InGaSSe (space group C2/m), P substituting for S, 1 in 6 / DD-RSH-CAM (remark: doubtful) / net spin magnetization integrated over the cell: 0.500 Bohr magnetons / maximum local spin moment: 0.164 Bohr magnetons
B2 NiAl (space group Pm-3m), Rh substituting for Ni, 1 in 16 / PET-OMat-S (machine-learned potential) / substitution energy E_sub: -0.6 eV
Ti3Al(100) slab (space group I4/mmm), 7.9 Å film / HSE12s (remark: doubtful: it includes the strain energy of another functional's geometry) / surface energy per unit area: 2.0 J/m²
Zn2OSe (space group I-42d) / DFT-PBEsol / computed largest E_g near the Fermi energy: 0.595 eV / computed highest occupied to lowest unoccupied eigenvalue gap: 0.595 eV
Sr2ZnPBi (space group Cmc21) / SevenNet-l3i5 (machine-learned potential) / formation energy from the elements: -0.8 eV atom⁻¹
Ba2InO3Br (space group P4/nmm) / DFT-HSE06 / computed largest E_g near the Fermi energy: 3.300 eV / computed highest occupied to lowest unoccupied eigenvalue gap: 3.300 eV
Ti4V2C3N3 (space group P4mm), neutral vanadium vacancy defect (Va_V) (next to 5 C and 1 N), 48-atom cell / DFT-PBEsol / N(E) within ~0.4 eV of E_F: 0.390 states/eV per atom
4Hc-TaSe2, Na-on-Ta substitution (Na_Ta) (site 1 of 2), 1 in 12 / r2SCAN+D3(BJ) (remark: doubtful: a label or description may not fit the structure that was computed) / substitution energy E_sub: 2.0 eV
TiCo6Al5 (space group Cmmm), (010) surface, 18.1 Å film / DFT-r2SCAN / N(E) within ~0.2 eV of E_F: 0.536 states/eV per atom
Sr3CaAl8 (space group Cm), Zr-on-Sr substitution (Zr_Sr) (next to 12 Al, 1 Ca and 3 Sr), 1 in 9 / DFT-r2SCAN / N(E) within ~0.4 eV of E_F: 0.464 states/eV per atom
Cu2SiS3, (010) thin film, about 11 Å thick (on the ordered crystal's own axes) / DFT-r2SCAN / IP: 4.7 eV
TlGeSbBr6 (space group P312), neutral interstitial H atom (H_i), 27-atom cell / DFT (LDA) / net spin magnetization integrated over the cell: 1 Bohr magnetons / maximum local spin moment: 0.336 Bohr magnetons
Pd6ZnSi(100) slab (space group I4/mmm), 10.1 Å film / DFT-r2SCAN / surface energy per unit area: 1.4 J/m²
Mo5B2P (space group I4/mcm) / DFT-HSE06 / computed electronic band gap: 0.0 eV
TaNb2MoCo12 (space group I4mm), neutral Mo-on-Nb antisite (site 1 of 2), 32-atom cell / DFT-r2SCAN / N(E) within ~0.4 eV of E_F: 0.800 states/eV per atom
ilmenite MgTiO3, Ir-on-Ti substitution (Ir_Ti), 1 in 8 / HSE12s (remark: doubtful) / computed largest E_g near the Fermi energy: 2.075 eV; vs experimental value: undoped MgTiO3 (geikielite, R-3): band gap = 3.7 eV
Co3Ni5Cu2 (space group P3m1), Al-on-Ni substitution (Al_Ni) (site 5 of 5), 20% Al / DFT-r2SCAN (remark: doubtful) / net spin magnetization integrated over the cell: 8.435 Bohr magnetons
Mg2PdAu4Zn (space group P4/mmm) / DFT-r2SCAN / lattice constant a: 4.215 angstrom / unit cell dimension c: 7.428 angstrom
Au4In5Sn3 (space group Cm), Cd-on-In substitution (Cd_In) (site 3 of 5), 1 in 15 / DFT-r2SCAN / N(E) within ~0.4 eV of E_F: 0.319 states/eV per atom
ZrRuFeSn (space group F-43m), (110) surface, 4.4 Å film / DFT-HSE06 / maximum local spin moment: 2.796 Bohr magnetons
Mg2Zn2S3Se (space group R3m), Li-on-Zn substitution (Li_Zn) (next to 4 S), 1 in 8 / DFT-PBEsol (remark: doubtful: the moment doesn't fit the electron count, so bands are partly filled on this k-mesh) / net spin magnetization integrated over the cell: 0.552 Bohr magnetons / maximum local spin moment: 0.048 Bohr magnetons
Pd5AuAs (space group P4/mmm), neutral As vacancy, 28-atom cell / DFT-HSE06 / N(E) within ~0.4 eV of E_F: 0.397 states/eV per atom
Y2Ni3Cu (space group P63/mmc), neutral Cu-on-Y antisite defect (Cu_Y), 36-atom cell, from the pure elements / DFT-PBEsol / ΔE_f: 0.6 eV
Ca2AgN (space group Cmcm) / DFT-HSE06 (remark: doubtful: it includes the strain energy of another functional's geometry) / formation energy from the elements: -0.6 eV atom⁻¹
MgZnSn (space group Cmc21), Co substituting for Zn, 1 in 8 / PET-OMat-S (machine-learned potential) / substitution energy E_sub: 0.0 eV
HfTiF6 (space group Fm-3m), S-on-F substitution (S_F), 1 in 24 / HISS / net spin magnetization integrated over the cell: 7 Bohr magnetons / maximum local spin moment: 1.523 Bohr magnetons
MoSi2-type Ti2Pd, Nb-on-Ti substitution (Nb_Ti), 1 in 18 / DFT-r2SCAN / lattice constant a: 3.106 angstrom / unit cell dimension c: 9.965 angstrom / mean dopant-site bond length (CN = 14): 2.951 angstrom / atomic volume change ΔΩ/Ω_0: 0.576 %
Mg2Rh3Ge2(10-11) slab (space group R-3m), 3.6 Å film / DFT-PBEsol / surface energy per unit area: 1.7 J/m²
BaY2O2(101) slab (space group I4/mmm), 7.7 Å film / DFT-PBEsol / surface energy per unit area: 0.7 J/m²
ZrPtCuAl (space group F-43m) / PET-OMAD-S (machine-learned potential) / elastic constant C11: 173.2 GPa / elastic constant C12: 144.2 GPa / elastic constant C44: -0.78 GPa
TiCuAl (space group P-6m2) / DFT-HSE06 / computed electronic band gap: 0.0 eV
Hf3SnO8 (space group P2) / DFT-HSE06 / computed largest E_g near the Fermi energy: 5.506 eV / computed highest occupied to lowest unoccupied eigenvalue gap: 5.506 eV